Simulation summary

InGaTe3 [C2/m] by GGA-PBEsol -> volume 30.5 Å³/atom